First-principles data

a-HfO₂ with a surface OH coverage of 6.7 per nm², HfCl4 adsorbed on a full inhibitor layer of butylamine (bound by BuNH2 + OH* → C4H10N* + H2O; 4.2 per nm²), 1.19 nm² cell, gas at 10 Pa | transition-state theory on ωB97M-V//r2SCAN+rVV10 (remark: not checked against measurements; it binds more strongly between the inhibitors; one patch of a glass that a learned potential made; rates may be too high at low temperature; with estimated vibrations) | log10 of the equilibrium fractional coverage by the intact molecule, ignoring reactions (250 °C): -6.0
[MoF₂(OH)₂(H₂O)₂] species in an aqueous medium, octahedral, triplet | ωB97M-V/SMD//B3LYP-D4 with 12 explicit outer waters | total intrinsic atomic orbital charge on the outer waters: 0.22 e